Simulation summary

Calculations on Cs<sub>2</sub>ZnO<sub>2</sub> (cesium zinc oxide) (No. 14) with r²SCAN yield a number of electrons in occupied 5p states per Cs atom of 5.9, an occupied Cs 5p band centre relative to the VBM of -8.41 eV, a number of electrons in occupied 3d states per Zn atom of 9.9, an occupied Zn 3d band centre relative to the VBM of -4.98 eV, a number of electrons in occupied 2p states per O atom of 5.4 and an occupied O 2p band centre relative to the VBM of -1.43 eV.
With r²SCAN, we obtain for cubic antiperovskite Ca<sub>3</sub>SnN an unscreened Drude ħω_p of 3.06 eV, an energy of the lowest-lying plasmon of 7.22 eV, a solar absorptance of an opaque sample of 67 %, a visible light transmittance of a 10 nm film of 78 % and a ⟨ε<sub>2</sub>^inter⟩ (800–2500 nm) of 10.